Simulation summary

Calculations on the band of the rock of CH3 bonded to N (mixed with the rock of CH3 bonded to C; the lower in wavenumber of 2 such; 4 modes per cell) at the reacting site before the step O-H* + O-Hf(NEtMe)3* → (O)2Hf(NEtMe)2* + HNEtMe (earlier: Hf(NEtMe)4 binds at O-H and loses NEtMe as HNEtMe) on amorphous SiO2 with 4.1 OH per nm² (1.5 nm² cell) with rev-vdW-DF2 (remark: not checked against measurements; one small patch, and a learned potential made the glass) yield an infrared intensity per cell for polarization perpendicular to the surface of 1.0 km/mol. Calculations on the band of the bend of SiH bonded to three Si (2 modes per cell) at the reacting site after the step GeH4(g) → GeH3* + H* (at two neighbouring top atoms (bare Si and bare Si)) on Si(111) slab with H atoms on the remaining surface sites (simulation cell of 1.2 nm²) with r2SCAN+rVV10 (remark: not checked against measurements; this method's intensities are noisy on Si and Ge, and weak ones by twofold or more; the product may have lower forms) yield an infrared intensity per cell for polarization perpendicular to the surface of 0.0 km/mol. With GGA-PBEsol, we obtain for the band of the bend of OH bonded to two Al (mixed with the bend of OH bonded to two Al and Hf; the lower in wavenumber of 2 such; one mode per cell) at the reacting site after the step O-H* + HfCl4 → O-HfCl3* + HCl on hydroxyl-covered (0001) face of alpha-Al₂O₃ with 15.3 bridged OH groups/nm² (simulation cell of 1.4 nm²) (remark: not checked against measurements; the product may have lower forms; rough, from few k-points) an IR intensity per cell summed over both in-plane directions of 300 km/mol. With r2SCAN+rVV10, we obtain for the band of the rock of CH3 bonded to N (mixed with the Hf-N stretch of N bonded to two C and Hf; the 4th highest in wavenumber of 4 such; one mode per cell) at the reacting site after the step N-H* + HfCp(NMe2)3 → N-Hf(C5H5)(NMe2)2* + HNMe2 on β-Si3N4(0001) with 6.0 NH2 and 6.0 NH per nm² (1.5 nm² cell) (remark: not checked against measurements; the product may have lower forms; less sure, as it couples to atoms that were held) an infrared intensity per cell for polarization perpendicular to the surface of 4.4 km/mol. Calculations on the band of the bend of OH bonded to Hf and Zn (the lower in wavenumber of 2 such; one mode per cell) at the reacting site after the step O-H* + ZnEt2 → O-ZnEt* + C2H6 on HfO₂(1̄11) (monoclinic, hydroxylated, terminal OH 2.3/nm², bridging OH 2.3/nm²) (simulation cell of 1.3 nm²) with r2SCAN+rVV10 (remark: not checked against measurements; the product may have lower forms) yield an infrared intensity per cell for polarization perpendicular to the surface of 16 km/mol.